| formula | space group | lab value | method | result |
|---|---|---|---|---|
| Cs2YReN4 | P2_1/m | - | DFT (r2SCAN) | theoretical direct gap Eg^dir 2.64 eV |
| HfTeSe | P6_3mc | - | hybrid DFT (HSE06) | theoretical direct gap Eg^dir 1.32 eV |
| ScInSe2 | R-3m | - | hybrid DFT (HSE06) | theoretical direct gap Eg^dir 1.52 eV |
| Si3PON5 | P1 | - | hybrid DFT (HSE06) | theoretical direct gap Eg^dir 6.02 eV |
| Cd2Si3Se7S | P1 | - | hybrid DFT (HSE06) | theoretical direct gap Eg^dir 2.91 eV |
| YInSiO4 | Pnma | - | hybrid DFT (HSE06) | theoretical direct gap Eg^dir 2.21 eV; theoretical Eg (with SOC) 2.19 eV |
| YGe2Si6O | R-3m | - | hybrid DFT (HSE06) | theoretical direct gap Eg^dir 1.73 eV |
| ZnSiAs2 | P-4m2 | ZnSiAs2 (I-42d): smallest direct gap = 2.12 eV (300 K, reflectance spectra); ZnSiAs2 (chalcopyrite, I-42d): band gap = 1.7 eV (298 K), density = 4.7 g/cm³ | hybrid DFT (HSE06) | theoretical direct gap Eg^dir 0.92 eV; theoretical Eg (with SOC) 0.72 eV; mass density 4.67 g/cm^3; E_compound − E_competing phases 49 meV/atom |